Calculated properties

| compound | space group | system | functional | result |
|---|---|---|---|---|
| Si₈C₃Ge₅ | #8 | +2.4% (001) biaxial strain, out-of-plane dimension fixed | GFN1-xTB (tight binding) | density of states within about 0.4 eV of the Fermi level 0.151 states/eV per atom; energy relative to the unstrained cell 15.40 meV/atom; mean in-plane stress, positive in tension 5.008 GPa |
| Li₂Pt₅Zn₅ | #35 | - | DFT (PBEsol) | density of states within about 0.4 eV of the Fermi level 0.348 states/eV per atom |